Computed values

1. amorphous InGaZnO4 surface with OH at an areal density of 6.9 nm⁻², surface Ga atom (bonded to 3 O, and to C of the adsorbate; 1.1 Å below the adsorbate-free surface's top heavy atom) beside intact adsorbed C2H4, coverage = 0.86/nm2: HSE06 ΔSCF on r2SCAN+rVV10 geometries (remark: its lab check passed, but had no case like this; one small patch, and a learned potential made the glass; the surface is metastable, as it has a lower form; a bond of the surface opens) XPS chemical shift of Ga 2p3/2 from the substrate component 0.01 eV
2. bare GaN(10-10) surface, surface Ga atom (bonded to 3 N, and to O of the adsorbate; level with the adsorbate-free surface's top heavy atom) beside intact adsorbed acetic acid, coverage = 1.01/nm2: r2SCAN ΔSCF on r2SCAN+rVV10 geometries (remark: its lab check passed, but had no case like this; at best metastable, as a reacted form is lower) XPS chemical shift of Ga 2p3/2 from the substrate component 0.34 eV, Ga 2p3/2 XPS shift due to initial-state effects, measured from the substrate's own peak 0.01 eV, final-state term of ΔEB(Ga 2p3/2) relative to the substrate peak 0.33 eV
3. OH-terminated β-Ga2O3(010) with 5.8 terminal and 5.8 bridging hydroxyls per nm², Ga atom (in GaHO; bonded to O, and to 4 O of the surface) of the adsorbed product of the step (O)2GaEt* + H2O → (O)2Ga(OH)* + C2H6 (earlier: GaEt3 binds at O-H and loses Et as C2H6, then the grafted group loses Et as C2H6 to another O-H), coverage = 0.73/nm2: PBEsol ΔSCF on r2SCAN+rVV10 geometries (remark: its lab check passed, but had no case like this; the product may have lower forms) XPS chemical shift of Ga 2p3/2 from the substrate component -0.03 eV
4. bare GaAs(110), surface Ga atom (bonded to 3 As, and to Cl of the adsorbate; 0.5 Å below the adsorbate-free surface's top heavy atom) beside intact adsorbed HfCl4, coverage 0.74 per nm²: PBEsol ΔSCF on r2SCAN+rVV10 geometries (remark: its lab check passed, but had no case like this) XPS chemical shift of Ga 2p3/2 from the substrate component 0.19 eV